Calculated properties

Crystal; Method; Closest Al(ads)–Zr(surf) contact [Å]; Minimum Al(ads)-Al(surf) bond distance [Å]; Closest N(ads)–Al(surf) contact [Å]; Al–C bond length in the adsorbate [Å]; Maximum C–C bond distance in the adsorbate [Å]; Al–N bond length in the adsorbate [Å]
Al(CH3CH(CH2)CH3)(N(CH3)2) adsorbed on Al-terminated D023-ZrAl3(110); rev-vdW-DF2; 2.84; 2.85; 2.00; 2.00; 1.54; 1.99